Simulation summary

SnZn6O7 (Imm2) was studied in GGA-PBE, where its crystallographic density D_x equals 5.576 g/cm³, its mean nearest-neighbour (NN) spacing equals 2.028 angstrom, its unit-cell parameter a equals 3.308 angstrom, its cell parameter along the b axis equals 23.82 angstrom, its cell parameter along the c axis equals 4.708 angstrom and its avg. NN distance at the Sn site (4 neighbors) equals 2.305 angstrom.